Simulation summary

Task: estimate the r²SCAN result for the (021) GaZr₆C₄ surface in Cmcm, orthorhombic (outermost layer a half-occupied layer of Zr, subsurface ZrGa).
Answer: perpendicular relaxation of the outermost zirconium atoms away from the slab's central plane -0.30 Å